Calculated properties

| Crystal | Space group | Case | Functional | Remark | Result |
|---|---|---|---|---|---|
| NaPb2LaSnSe5 | P1 | - | r²SCAN | - | calculated energy band gap 1.41 eV |
| BaCdPbP2 | R-3m | - | HSE | - | calculated min. direct gap 0.48 eV |
| Pt4PbGe6P6 | R-3 | - | GGA-PBEsol | - | crystal density 9.07 g cm⁻³; E_compound − E_competing phases 35 meV/atom; DOS at the Fermi level 0.11 per eV per atom |
| LiBe2AlS4 | I-4 | temperature: 300 | r²SCAN | - | r2SCAN-BTE phonon thermal conductivity at 300 K, maximised over all directions 39.32 W m⁻¹ K⁻¹; isotropic average of the lattice thermal conductivity tensor at 300 K without isotopic disorder (phonon Boltzmann equation, r2SCAN meta-GGA) 38.79 W m⁻¹ K⁻¹; four-phonon scattering fraction for heat-carrying modes at 300 K from the Boltzmann transport equation with r2SCAN 5.5 %; thermal-conductivity-weighted median phonon mean free path at 300 K from r2SCAN BTE calculations 143.3 nm; a-axis lattice thermal conductivity at 300 K (r2SCAN, phonon BTE) 39.32 W m⁻¹ K⁻¹; BTE-calculated b-direction phonon thermal conductivity κph at 300 K in r2SCAN 39.32 W m⁻¹ K⁻¹ |
| TiTaRe2 (3 1 1) surface | Fm-3m | - | r²SCAN | - | workfunction 3.96 eV |
| In3As2P | Cmc21 | wavelength: 850, thickness: 1500, diameter: 30, bias: 3, gap: HSE06, bands: hse06 | a photodiode's simulation (drift-diffusion, with HSE06's gap and carriers and r²SCAN+rVV10's spectrum) | - | photodiode 3 dB bandwidth 35.02 GHz; QE at 850 nm 100 %; bandwidth-efficiency product 34.91 GHz; saturation current density J_sat 4287.6 A/cm² |
| NaSrGe2O6 | Fm-3m | - | r²SCAN+rVV10 | the magnetic order is undecided | highest magnetic moment on any atom 0.16 μB; Js 0.11 T; absolute value of the spin polarization at EF 92 %; FM stabilisation energy against the most favourable competing order 3 meV per magnetic atom |
| CuTe5 | C2/m | - | rev-vdW-DF2 | - | calculated energy band gap 0.00 eV |
| SrCaCo2N2 | P-4m2 | - | r²SCAN | - | highest magnetic moment on any atom 1.42 μB; Js 0.00 T; FM stabilisation energy against the most favourable competing order -278 meV per magnetic atom |
| Hf4InGaC2 | P-6m2 | (10-10) surface | GGA-PBEsol | - | surface energy σ 2.06 J m⁻² |
| NiGeS | P213 | - | r²SCAN+rVV10 | - | K0 129 GPa |
| BeMnO2 | I-42d | - | r²SCAN+U | - | calculated min. direct gap 3.48 eV |